Simulation summary

According to B3LYP-D4/C-PCM with 12 explicit outer waters, the aqueous species CdF4(H2O)2²⁻ (octahedral, singlet) has a mean bond length from Cd to F of 2.260 Å, a mean bond length from Cd to water of 2.398 Å, a number of hydrogen bonds donated to the outer waters of 4 and a number of hydrogen bonds accepted from the outer waters of 11.